r2SCAN+rVV10 predicts that the (010) surface of θ (C2/m) Al2O3 (water chemical potential of -1.0 eV referenced to the isolated H2O molecule at 0 K, most stable termination found) (remark: not checked against measurements) has a water coverage of 9.4 H2O per nm².